Q: What does HSE06 give for a Zr atom (bonded to 6 O at 2.10 to 2.30 Å and 1 Cl at 2.42 Å; bonded to the added Cl; 1.7 Å into the orthorhombic Hf0.5Zr0.5O2 from the interface) at an O vacancy with added Cl (charge 0; spin moment 1 μB; 0.6 Å into the orthorhombic Hf0.5Zr0.5O2 from the interface) in a stack of orthorhombic Hf0.5Zr0.5O2(100) on amorphous SiO2 (remark: one small model of the interface; the alloy is an ordered stand-in)?
A: The q_Zr (IAO, ground state) is 1.21 e.